Calculated properties

Crystal, Symmetry, System, Functional, Remark, Result
K₄BeP₂, R3̄m, -, "HSE06 with spin-orbit coupling where it matters, at 300 K", -, density of states effective mass of holes calculated with the HSE06 hybrid functional 15.70 m_0
GaSiTe, R-3m, -, "HSE06 with spin-orbit coupling where it matters, at 300 K", -, density of states effective mass of holes calculated with the HSE06 hybrid functional 0.34 m_0
Ba₂PrGaSe₅, Cmc2₁, -, DFT-HSE06, without spin-orbit coupling, density of states effective mass of holes calculated with the HSE06 hybrid functional 0.97 m_0; conduction-band DOS effective mass from HSE06 0.32 m_0; valence band complexity factor N_v*K* from HSE06 1.7; m_h* in the lightest direction (HSE06) 0.30 m_0; maximum effective mass of holes over all directions with the HSE06 hybrid functional 2.14 m_0; HSE06 minimum direct VB1–VB2 splitting near the VBM 0.05 eV
Zn₃SbI₂Cl, Pm, -, DFT-HSE06, -, density of states effective mass of holes calculated with the HSE06 hybrid functional 0.69 m_0; conduction-band DOS effective mass from HSE06 0.25 m_0; valence band complexity factor N_v*K* from HSE06 3.0; m_h* in the lightest direction (HSE06) 0.13 m_0; maximum effective mass of holes over all directions with the HSE06 hybrid functional 2.74 m_0; HSE06 minimum direct VB1–VB2 splitting near the VBM 0.87 eV
tetragonal AGS, -, -, "HSE06 with spin-orbit coupling where it matters, at 300 K", -, density of states effective mass of holes calculated with the HSE06 hybrid functional 1.06 m_0
defect chalcopyrite CdIn2Te4, I-4, carriers: holes, "HSE06 with spin-orbit coupling where it matters, at 300 K", -, density of states effective mass of holes calculated with the HSE06 hybrid functional 0.37 m_0
Zn₃BeTe₄, P4̄3m, -, "HSE06 with spin-orbit coupling where it matters, at 300 K", -, density of states effective mass of holes calculated with the HSE06 hybrid functional 0.77 m_0
barium trisulfide (BaS₃), P4̄2₁m, carriers: holes, "HSE06 with spin-orbit coupling where it matters, at 300 K", -, density of states effective mass of holes calculated with the HSE06 hybrid functional 1.54 m_0